DFT-r2SCAN run on ScIn2S4 (space group No. 74) (remark: metallic, and in good metals electrons carry most of the heat) finished: electronic thermal conductivity by Wiedemann Franz at 300 K = 4.5 W/(m K), bulk over shear modulus = 3.68, longitudinal sound speed = 4.58 km/s, transverse sound speed = 2.04 km/s, mean sound speed = 2.31 km/s, Debye temperature = 240 K, minimum lattice thermal conductivity = 0.59 W/(m K)
DFT-r2SCAN run on YNiGa4 (space group No. 63) (remark: metallic, and in good metals electrons carry most of the heat) finished: electronic thermal conductivity by Wiedemann Franz at 300 K = 34 W/(m K), bulk over shear modulus = 1.86, longitudinal sound speed = 4.89 km/s, transverse sound speed = 2.73 km/s, mean sound speed = 3.04 km/s, Debye temperature = 354 K, minimum lattice thermal conductivity = 0.88 W/(m K)
DFT-r2SCAN run on Zr6AgAu (space group No. 200) (remark: metallic, and in good metals electrons carry most of the heat) finished: electronic thermal conductivity by Wiedemann Franz at 300 K = 12 W/(m K), bulk over shear modulus = 2.46, longitudinal sound speed = 4.59 km/s, transverse sound speed = 2.36 km/s, mean sound speed = 2.64 km/s, Debye temperature = 284 K, minimum lattice thermal conductivity = 0.68 W/(m K)
DFT-r2SCAN run on Sc2Ni3Si (space group No. 194) (remark: metallic, and in good metals electrons carry most of the heat) finished: electronic thermal conductivity by Wiedemann Franz at 300 K = 30 W/(m K), bulk over shear modulus = 1.85, longitudinal sound speed = 6.70 km/s, transverse sound speed = 3.76 km/s, mean sound speed = 4.18 km/s, Debye temperature = 521 K, minimum lattice thermal conductivity = 1.4 W/(m K)
DFT-r2SCAN run on ZrV2Ru3 (space group No. 123) (remark: metallic, and in good metals electrons carry most of the heat) finished: electronic thermal conductivity by Wiedemann Franz at 300 K = 17 W/(m K), bulk over shear modulus = 2.77, longitudinal sound speed = 5.97 km/s, transverse sound speed = 2.94 km/s, mean sound speed = 3.31 km/s, Debye temperature = 401 K, minimum lattice thermal conductivity = 1.1 W/(m K)
DFT-r2SCAN run on Ti6GaN (space group No. 148) (remark: metallic, and in good metals electrons carry most of the heat) finished: electronic thermal conductivity by Wiedemann Franz at 300 K = 8.5 W/(m K), bulk over shear modulus = 1.99, longitudinal sound speed = 6.73 km/s, transverse sound speed = 3.69 km/s, mean sound speed = 4.12 km/s, Debye temperature = 495 K, minimum lattice thermal conductivity = 1.3 W/(m K)
DFT-r2SCAN run on CaYPd4Ga2 (space group P-6m2) (remark: metallic, and in good metals electrons carry most of the heat) finished: electronic thermal conductivity by Wiedemann Franz at 300 K = 47 W/(m K), bulk over shear modulus = 2.59, longitudinal sound speed = 4.16 km/s, transverse sound speed = 2.10 km/s, mean sound speed = 2.35 km/s, Debye temperature = 263 K, minimum lattice thermal conductivity = 0.65 W/(m K)
DFT-r2SCAN run on Zr7As4 (space group C2/m) (remark: metallic, and in good metals electrons carry most of the heat) finished: electronic thermal conductivity by Wiedemann Franz at 300 K (PBEsol) = 6.3 W/(m K), bulk over shear modulus = 2.18, longitudinal sound speed = 5.50 km/s, transverse sound speed = 2.93 km/s, mean sound speed = 3.28 km/s, Debye temperature = 360 K, minimum lattice thermal conductivity = 0.86 W/(m K)
DFT-r2SCAN run on ordered Ta0.5Nb0.5SiAs (space group No. 99) (remark: metallic, and in good metals electrons carry most of the heat) finished: electronic thermal conductivity by Wiedemann Franz at 300 K = 15 W/(m K), bulk over shear modulus = 1.55, longitudinal sound speed = 6.10 km/s, transverse sound speed = 3.59 km/s, mean sound speed = 3.98 km/s, Debye temperature = 469 K, minimum lattice thermal conductivity = 1.2 W/(m K)
DFT-r2SCAN run on La2Rh3Pt (space group No. 166) (remark: metallic, and in good metals electrons carry most of the heat) finished: electronic thermal conductivity by Wiedemann Franz at 300 K = 17 W/(m K), bulk over shear modulus = 3.04, longitudinal sound speed = 4.34 km/s, transverse sound speed = 2.08 km/s, mean sound speed = 2.34 km/s, Debye temperature = 261 K, minimum lattice thermal conductivity = 0.66 W/(m K)
DFT-r2SCAN run on Zr4InC2S (space group No. 187) (remark: metallic, and in good metals electrons carry most of the heat) finished: electronic thermal conductivity by Wiedemann Franz at 300 K = 36 W/(m K), bulk over shear modulus = 1.40, longitudinal sound speed = 6.55 km/s, transverse sound speed = 3.96 km/s, mean sound speed = 4.37 km/s, Debye temperature = 507 K, minimum lattice thermal conductivity = 1.2 W/(m K)
DFT-r2SCAN run on CuZnAl4 (space group No. 141) (remark: metallic, and in good metals electrons carry most of the heat) finished: electronic thermal conductivity by Wiedemann Franz at 300 K = 100 W/(m K), bulk over shear modulus = 1.66, longitudinal sound speed = 6.46 km/s, transverse sound speed = 3.73 km/s, mean sound speed = 4.14 km/s, Debye temperature = 485 K, minimum lattice thermal conductivity = 1.2 W/(m K)